First-principles data

formula; space group; case; method; remark; result
AlPt2Mg; -; thin (001)-oriented layer, ≈10-Å-thick layer, indices in the ordered crystal's lattice basis; WC; doubtful; density of states within about 0.2 eV of the Fermi level 0.402 states/eV per atom
Pt2Mo; Immm; -; GGA-PBEsol; -; "density of states within about 0.2 eV of the Fermi level 0.598 states/eV per atom; mean Fermi velocity 5.390 10⁵ m/s"
HgPt3; Pm-3m; -; DFT-LDA; -; "density of states within about 0.2 eV of the Fermi level 1.016 states/eV per atom; mean Fermi velocity 3.783 10⁵ m/s"
Cu3Sb; -; thin (100)-oriented layer, slab thickness of about 9 Å; GGA-PBE; -; density of states within about 0.2 eV of the Fermi level 0.262 states/eV per atom
CoLiO2; P4/mmm; (110) slab, 8.3 Å thick film; GGA-PBE; -; "density of states within about 0.2 eV of the Fermi level 0.486 states/eV per atom; spin polarisation near the Fermi level -48.76 %; largest spin moment on one atom 2.289 μB"
AlGaCo2; P4/mmm; -; GGA-PBEsol; -; "density of states within about 0.2 eV of the Fermi level 0.520 states/eV per atom; mean Fermi velocity 2.596 10⁵ m/s"
4H-Ag; P63/mmc; (0001) surface, 11.8 Å film; r²SCAN; -; density of states within about 0.2 eV of the Fermi level 0.269 states/eV per atom
MgLa3; -; thin (111)-oriented layer, thickness of about 9 Å, with substitution of the outermost La by Pt; GGA-PBEsol; -; density of states within about 0.2 eV of the Fermi level 0.655 states/eV per atom
TiCu2; Cmcm; (001) surface, 6.5 Å film; r²SCAN; -; density of states within about 0.2 eV of the Fermi level 0.803 states/eV per atom
Bi2GaIn; P42/nmc; (001) slab, 14.8 Å thick film; PW91; doubtful; density of states within about 0.2 eV of the Fermi level 0.356 states/eV per atom
CuIrGe2; Pnnm; (010) slab, 9.8 Å thick film; GGA-PBEsol; -; density of states within about 0.2 eV of the Fermi level 0.550 states/eV per atom
In2Mg; -; thin (010)-oriented layer, approximately 9 Å in thickness, {001}-oriented with respect to the parent tetragonal axes; GGA-PBEsol; -; density of states within about 0.2 eV of the Fermi level 0.518 states/eV per atom